Simulation summary

Calculations on a Ta substitutional on Hf adjacent to a Mg substitutional on Hf in ordered Hf0.5Zr0.5O2 in Pc, #7 (polar orthorhombic phase, Hf and Zr in alternate (001) planes, charge 0, spin 1/2, about C1 symmetry, nucleus: O with 2 Hf at 2.02 to 2.21 Å and 1 Zr at 2.17 Å, 2.62 Å from the atom with the most spin) with DD-PBE0 on HSE06 geometries yield a ¹⁷O A_iso of -11.4 MHz, an A_dip(¹⁷O) (A∥ = A_iso + 2A_dip) of -11.9 MHz, a nuclear quadrupole coupling constant of ¹⁷O of 1.87 MHz and an integrated spin magnetization in the atom's Voronoi volume of 0.068 electrons.

Calculations on a Tc substitutional on Al in α-Al2O3 (charge 0, spin 1, about C1 symmetry, nucleus: O with 3 Al at 1.82 to 1.96 Å and 1 Tc at 2.04 Å, 2.04 Å from the atom with the most spin) with r2SCAN on HSE06 geometries (remark: in a test radical the isotropic part was over 25% off the all-electron value) yield a ¹⁷O A_iso of -3.99 MHz and an A_dip(¹⁷O) (A∥ = A_iso + 2A_dip) of -3.51 MHz.

Calculations on a Si substitutional on Hf adjacent to a C substitutional on O in m-HfO2 (charge -1, spin 1/2, on the O site with 4 Hf at a mean 2.20 Å, about C1 symmetry, nucleus: O with 3 Hf at 2.03 to 2.14 Å, 3.06 Å from the atom with the most spin) with DD-PBE0 on HSE06 geometries (remark: this charge is never the stable one) yield a ¹⁷O A_iso of -8.31 MHz, an A_dip(¹⁷O) (A∥ = A_iso + 2A_dip) of -3.73 MHz, a nuclear quadrupole coupling constant of ¹⁷O of -0.81 MHz and an integrated spin magnetization in the atom's Voronoi volume of 0.028 electrons.

With DD-PBE0 on HSE06 geometries, we obtain for a Nb substitutional on Zr adjacent to a F substitutional on O in baddeleyite (ZrO2) (charge 0, spin 1, on the O site with 3 Zr at a mean 2.09 Å, about C1 symmetry, nucleus: O with 2 Zr at 2.04 to 2.07 Å and 1 Nb at 2.13 Å, 2.13 Å from the atom with the most spin) a ¹⁷O A_iso of 1.04 MHz, an A_dip(¹⁷O) (A∥ = A_iso + 2A_dip) of -1.06 MHz, a nuclear quadrupole coupling constant of ¹⁷O of 0.70 MHz and an integrated spin magnetization in the atom's Voronoi volume of 0.036 electrons.

With PBEsol on HSE06 geometries, we obtain for Ga on Si's site next to interstitial Li in α-quartz SiO2 in P3221 (charge +1, spin 1/2, about C1 symmetry, nucleus: O with 2 Si at 1.59 to 1.64 Å, 2.52 Å from the atom with the most spin) (remark: HSE06, which gave the structure, may spread the hole too far) a ¹⁷O A_iso of -6.05 MHz, an A_dip(¹⁷O) (A∥ = A_iso + 2A_dip) of -16.0 MHz, a nuclear quadrupole coupling constant of ¹⁷O of -4.24 MHz and an integrated spin magnetization in the atom's Voronoi volume of 0.096 electrons.

With r2SCAN on HSE06 geometries, we obtain for a N substitutional on O adjacent to a B substitutional on Si in hafnon (HfSiO4) (charge -1, spin 1/2, about Cs symmetry, nucleus: O with 1 B at 1.50 Å and 2 Hf at 2.10 to 2.18 Å, 2.56 Å from the atom with the most spin, mean of 2 alike) (remark: in a test radical the isotropic part was over 25% off the all-electron value) a ¹⁷O A_iso of -8.57 MHz and an A_dip(¹⁷O) (A∥ = A_iso + 2A_dip) of -4.08 MHz.

Calculations on a Sc substitutional on Ti adjacent to a Na substitutional on Sr in tetragonal SrTiO3 in I4/mcm, #140 (charge -1, spin 1/2, about C1 symmetry, nucleus: O with 2 Ti at 1.92 to 2.01 Å and 2 Sr at 2.65 to 2.71 Å, 2.7 Å from the atom with the most spin) with DD-PBE0 on HSE06 geometries (remark: this charge is never the stable one; some of the distortion may be the host's own) yield a ¹⁷O A_iso of -4.80 MHz, an A_dip(¹⁷O) (A∥ = A_iso + 2A_dip) of -7.31 MHz, a nuclear quadrupole coupling constant of ¹⁷O of -1.40 MHz and an integrated spin magnetization in the atom's Voronoi volume of 0.042 electrons.

With r2SCAN on HSE06 geometries, we obtain for a missing O atom adjacent to a Ti substitutional on Mg in periclase (MgO) (charge +1, spin 1/2, about C2v symmetry, nucleus: O with 1 Ti at 2.10 Å and 5 Mg at 2.11 to 2.13 Å, 2.1 Å from the atom with the most spin, mean of 2 alike) (remark: in a test radical the isotropic part was over 25% off the all-electron value) a ¹⁷O A_iso of -8.26 MHz and an A_dip(¹⁷O) (A∥ = A_iso + 2A_dip) of -5.67 MHz.

Calculations on a missing O atom adjacent to a Sr substitutional on La in A-La2O3 (charge 0, spin 1/2, on the O site with 6 La at a mean 2.73 Å, about Cs symmetry, nucleus: O with 4 La at 2.30 to 2.45 Å, 2.3 Å from the atom with the most spin) with PBEsol on HSE06 geometries yield a ¹⁷O A_iso of -5.02 MHz, an A_dip(¹⁷O) (A∥ = A_iso + 2A_dip) of -0.62 MHz, a nuclear quadrupole coupling constant of ¹⁷O of -0.50 MHz and an integrated spin magnetization in the atom's Voronoi volume of 0.005 electrons.

Calculations on a Hf substitutional on Ge in alpha-quartz GeO2 in P3_121, #152 (charge +1, spin 1/2, about C1 symmetry, nucleus: O with 2 Ge at 1.75 Å, 2.91 Å from the atom with the most spin) with HSE06 hybrid DFT yield a ¹⁷O A_iso of -6.96 MHz, an A_dip(¹⁷O) (A∥ = A_iso + 2A_dip) of -3.63 MHz, a nuclear quadrupole coupling constant of ¹⁷O of -7.26 MHz, an asymmetry parameter η of 0.69, an integrated spin magnetization in the atom's Voronoi volume of 0.019 electrons and a net s-electron spin within the atom's projector augmented-wave sphere of 0.001 electrons.

With PBEsol on HSE06 geometries, we obtain for a missing O atom adjacent to a missing O atom in zircon-type ZrSiO4 (charge +1, spin 1/2, about C2v symmetry, nucleus: O with 1 Si at 1.65 Å and 2 Zr at 2.15 to 2.29 Å, 1.65 Å from the atom with the most spin, mean of 2 alike) a ¹⁷O A_iso of 0.17 MHz, an A_dip(¹⁷O) (A∥ = A_iso + 2A_dip) of -4.43 MHz, a nuclear quadrupole coupling constant of ¹⁷O of -2.26 MHz and an integrated spin magnetization in the atom's Voronoi volume of 0.028 electrons.

Calculations on vanadium (V, which isn't a vacancy) on Ti's site in rutile TiO2 in P42/mnm (charge 0, spin 1/2, about C2v symmetry, nucleus: O with 2 Ti at 1.90 to 1.98 Å and 1 V at 1.96 Å, 1.96 Å from the atom with the most spin, mean of 4 alike) with PBEsol on HSE06 geometries (remark: its structure isn't quite that of the measured centre) yield a ¹⁷O A_iso of 3.90 MHz, an A_dip(¹⁷O) (A∥ = A_iso + 2A_dip) of -3.68 MHz, a nuclear quadrupole coupling constant of ¹⁷O of -1.66 MHz and an integrated spin magnetization in the atom's Voronoi volume of 0.014 electrons.